We ran ωB97X-D3(BJ) on gaseous SiHCl(OSiH3)2 and found that its dipole moment μ is 0.75 D. When gaseous Se(SMe)2 is calculated with PBE0-D3(BJ), the electric dipole moment is 0.93 D, the E_HOMO is -6.65 eV, the calculated ΔE_HOMO-LUMO is 5.44 eV, the E_ZPE is 205.9 kJ mol⁻¹, the S°_298 is 382 J/(mol K) and the harmonic ν̃ of the most intense IR band is 3056 cm-1.